Calculated properties

crystal	space group	theory	result
Cr1 S1 Se1	R3m	r²SCAN+rVV10	imaginary part of the interband dielectric function at 0.5 eV 25; imaginary part of the interband dielectric function at 0.75 eV 11; imaginary part of the interband dielectric function at 1 eV 10; imaginary part of the interband dielectric function at 1.25 eV 13; imaginary part of the interband dielectric function at 1.5 eV 7.7; imaginary part of the interband dielectric function at 2 eV 5.3
Ga1 Mn3 V4	Pmmm	r2SCAN meta-GGA	imaginary part of the interband dielectric function at 3 eV 21; imaginary part of the interband dielectric function at 5 eV 8.7
Ca1 Ir1 Pd1 Si2	I-4m2	r2SCAN meta-GGA	imaginary part of the interband dielectric function at 0.5 eV 47; imaginary part of the interband dielectric function at 0.75 eV 44; imaginary part of the interband dielectric function at 1 eV 39; imaginary part of the interband dielectric function at 1.25 eV 25; imaginary part of the interband dielectric function at 1.5 eV 21; imaginary part of the interband dielectric function at 2 eV 12
Al2 La5	Ibam	r2SCAN meta-GGA	imaginary part of the interband dielectric function at 0.5 eV 90; imaginary part of the interband dielectric function at 0.75 eV 58; imaginary part of the interband dielectric function at 1 eV 44; imaginary part of the interband dielectric function at 1.25 eV 37; imaginary part of the interband dielectric function at 1.5 eV 32; imaginary part of the interband dielectric function at 2 eV 25
Al1 In1 N2 Zr4	P-6m2	r2SCAN meta-GGA	imaginary part of the interband dielectric function at 0.5 eV 26; imaginary part of the interband dielectric function at 0.75 eV 23; imaginary part of the interband dielectric function at 1 eV 29; imaginary part of the interband dielectric function at 1.25 eV 25; imaginary part of the interband dielectric function at 1.5 eV 23; imaginary part of the interband dielectric function at 2 eV 20
Ir1 O3 Sr1	C2/c	r2SCAN meta-GGA	imaginary part of the interband dielectric function at 3 eV 5.1; imaginary part of the interband dielectric function at 5 eV 2.7
NbCr2P	Cmcm	r2SCAN meta-GGA	imaginary part of the interband dielectric function at 3 eV 18; imaginary part of the interband dielectric function at 5 eV 11
LaAg4Al	Cmmm	r2SCAN meta-GGA	imaginary part of the interband dielectric function at 3 eV 6.0; imaginary part of the interband dielectric function at 5 eV 6.5
Hf4CuGaC2	P-6m2	r2SCAN meta-GGA	imaginary part of the interband dielectric function at 0.5 eV 42; imaginary part of the interband dielectric function at 0.75 eV 41; imaginary part of the interband dielectric function at 1 eV 42; imaginary part of the interband dielectric function at 1.25 eV 32; imaginary part of the interband dielectric function at 1.5 eV 20; imaginary part of the interband dielectric function at 2 eV 13
Cu1 Ga3 Mg2	Pmm2	r2SCAN meta-GGA	imaginary part of the interband dielectric function at 0.5 eV 28; imaginary part of the interband dielectric function at 0.75 eV 35; imaginary part of the interband dielectric function at 1 eV 25; imaginary part of the interband dielectric function at 1.25 eV 13; imaginary part of the interband dielectric function at 1.5 eV 8.6; imaginary part of the interband dielectric function at 2 eV 39
C1 In1 V2	P63/mmc	r2SCAN meta-GGA	imaginary part of the interband dielectric function at 0.5 eV 30; imaginary part of the interband dielectric function at 0.75 eV 39; imaginary part of the interband dielectric function at 1 eV 22; imaginary part of the interband dielectric function at 1.25 eV 15; imaginary part of the interband dielectric function at 1.5 eV 17; imaginary part of the interband dielectric function at 2 eV 27
C1 Pt1 V2	P63/mmc	r2SCAN meta-GGA	imaginary part of the interband dielectric function at 3 eV 15; imaginary part of the interband dielectric function at 5 eV 12
face-centered cubic Gd	-	r2SCAN meta-GGA	imaginary part of the interband dielectric function at 3 eV 11; imaginary part of the interband dielectric function at 5 eV 4.0
Ir1 Nb1 Pd1	Cmcm	r2SCAN meta-GGA	imaginary part of the interband dielectric function at 3 eV 31; imaginary part of the interband dielectric function at 5 eV 12
Au2 Ca1	P63/mmc	r2SCAN meta-GGA	imaginary part of the interband dielectric function at 0.5 eV 11; imaginary part of the interband dielectric function at 0.75 eV 7.6; imaginary part of the interband dielectric function at 1 eV 16; imaginary part of the interband dielectric function at 1.25 eV 7.5; imaginary part of the interband dielectric function at 1.5 eV 7.6; imaginary part of the interband dielectric function at 2 eV 13
Al2 Co1 Fe1 Ir2 V2	P-4m2	r2SCAN meta-GGA	imaginary part of the interband dielectric function at 3 eV 23; imaginary part of the interband dielectric function at 5 eV 10
Ga7 Ir4 La3	C2/m	r2SCAN meta-GGA	imaginary part of the interband dielectric function at 3 eV 13; imaginary part of the interband dielectric function at 5 eV 8.9
SrPtSi	P213	r2SCAN meta-GGA	imaginary part of the interband dielectric function at 0.5 eV 16; imaginary part of the interband dielectric function at 0.75 eV 21; imaginary part of the interband dielectric function at 1 eV 27; imaginary part of the interband dielectric function at 1.25 eV 24; imaginary part of the interband dielectric function at 1.5 eV 18; imaginary part of the interband dielectric function at 2 eV 18
Bi4 La2 Rh1	P-4m2	r²SCAN+rVV10	imaginary part of the interband dielectric function at 0.5 eV 104; imaginary part of the interband dielectric function at 0.75 eV 68; imaginary part of the interband dielectric function at 1 eV 36; imaginary part of the interband dielectric function at 1.25 eV 19; imaginary part of the interband dielectric function at 1.5 eV 13; imaginary part of the interband dielectric function at 2 eV 7.2
Al1 B2 Hf2 Rh5	P4/mbm	r2SCAN meta-GGA	imaginary part of the interband dielectric function at 0.5 eV 25; imaginary part of the interband dielectric function at 0.75 eV 25; imaginary part of the interband dielectric function at 1 eV 22; imaginary part of the interband dielectric function at 1.25 eV 19; imaginary part of the interband dielectric function at 1.5 eV 21; imaginary part of the interband dielectric function at 2 eV 18
Al1 Pd1 Rh1	I4mm	r2SCAN meta-GGA	imaginary part of the interband dielectric function at 3 eV 9.3; imaginary part of the interband dielectric function at 5 eV 5.6
As1 Cu1 Ge1 Ti1	P4/nmm	r2SCAN meta-GGA	imaginary part of the interband dielectric function at 0.5 eV 53; imaginary part of the interband dielectric function at 0.75 eV 33; imaginary part of the interband dielectric function at 1 eV 31; imaginary part of the interband dielectric function at 1.25 eV 30; imaginary part of the interband dielectric function at 1.5 eV 29; imaginary part of the interband dielectric function at 2 eV 20
MnCuAl2	P4/mmm	r2SCAN meta-GGA	imaginary part of the interband dielectric function at 0.5 eV 25; imaginary part of the interband dielectric function at 0.75 eV 19; imaginary part of the interband dielectric function at 1 eV 12; imaginary part of the interband dielectric function at 1.25 eV 9.9; imaginary part of the interband dielectric function at 1.5 eV 12; imaginary part of the interband dielectric function at 2 eV 18
Ir1 Ni2 Pd1 Si2	P4mm	r2SCAN meta-GGA	imaginary part of the interband dielectric function at 0.5 eV 12; imaginary part of the interband dielectric function at 0.75 eV 19; imaginary part of the interband dielectric function at 1 eV 15; imaginary part of the interband dielectric function at 1.25 eV 19; imaginary part of the interband dielectric function at 1.5 eV 28; imaginary part of the interband dielectric function at 2 eV 20
Ge1 La1 Zn2	P4/mmm	r2SCAN meta-GGA	imaginary part of the interband dielectric function at 0.5 eV 29; imaginary part of the interband dielectric function at 0.75 eV 45; imaginary part of the interband dielectric function at 1 eV 46; imaginary part of the interband dielectric function at 1.25 eV 49; imaginary part of the interband dielectric function at 1.5 eV 39; imaginary part of the interband dielectric function at 2 eV 21
Cu1 Ge1 Se3	P21/m	r²SCAN+rVV10	imaginary part of the interband dielectric function at 0.5 eV 0.00; imaginary part of the interband dielectric function at 0.75 eV 0.00; imaginary part of the interband dielectric function at 1 eV 0.94; imaginary part of the interband dielectric function at 1.25 eV 4.2; imaginary part of the interband dielectric function at 1.5 eV 7.2; imaginary part of the interband dielectric function at 2 eV 7.5
Er1 Pd1 Si1	Pmmn	r2SCAN meta-GGA	imaginary part of the interband dielectric function at 3 eV 12; imaginary part of the interband dielectric function at 5 eV 9.1
NaCuScTe3	P21/m	r²SCAN+rVV10	imaginary part of the interband dielectric function at 0.5 eV 12; imaginary part of the interband dielectric function at 0.75 eV 9.2; imaginary part of the interband dielectric function at 1 eV 3.8; imaginary part of the interband dielectric function at 1.25 eV 2.7; imaginary part of the interband dielectric function at 1.5 eV 2.5; imaginary part of the interband dielectric function at 2 eV 8.1
Mn4 Ru1 Ta1	F-43m	r2SCAN meta-GGA	imaginary part of the interband dielectric function at 0.5 eV 65; imaginary part of the interband dielectric function at 0.75 eV 45; imaginary part of the interband dielectric function at 1 eV 44; imaginary part of the interband dielectric function at 1.25 eV 44; imaginary part of the interband dielectric function at 1.5 eV 40; imaginary part of the interband dielectric function at 2 eV 35
C1 In1 N1 Zr3	P-3m1	r2SCAN meta-GGA	imaginary part of the interband dielectric function at 0.5 eV 57; imaginary part of the interband dielectric function at 0.75 eV 42; imaginary part of the interband dielectric function at 1 eV 33; imaginary part of the interband dielectric function at 1.25 eV 24; imaginary part of the interband dielectric function at 1.5 eV 27; imaginary part of the interband dielectric function at 2 eV 21
Bi5 Sc6 Te1	C2/m	r²SCAN+rVV10	imaginary part of the interband dielectric function at 3 eV 15; imaginary part of the interband dielectric function at 5 eV 8.3
La1 Si6 Y2	P6/mmm	r2SCAN meta-GGA	imaginary part of the interband dielectric function at 3 eV 8.5; imaginary part of the interband dielectric function at 5 eV 9.3